o-Hf₀.₅Zr₀.₅O₂(100) on a-SiO₂, Zr atom (bonded to 6 O at 2.02 to 2.33 Å; 2.3 Å from the defect's centre; 1.5 Å into the orthorhombic Hf0.5Zr0.5O2 from the interface) at an O vacancy (charge 0; 0.4 Å into the orthorhombic Hf0.5Zr0.5O2 from the interface) in a stack by r2SCAN ΔSCF on HSE06 geometries (remark: atoms' shifts narrowly missed their lab check; one small model of the interface; the alloy is an ordered stand-in) → Zr 3d XPS shift relative to the mean line of pristine orthorhombic Hf₀.₅Zr₀.₅O₂ 0.11 eV
amorphous ZrO2 on amorphous Al2O3, Zr atom (bonded to 4 O at 1.96 to 2.12 Å; 2.0 Å from the defect's centre; 0.7 Å into the amorphous ZrO2 from the interface) at an O vacancy (charge 0; 1.1 Å into the amorphous Al2O3 from the interface) in a stack by HSE06 ΔSCF (remark: atoms' shifts narrowly missed their lab check; one small model of the interface) → Zr 3d core-level shift relative to the same atom in the defect-free structure -0.81 eV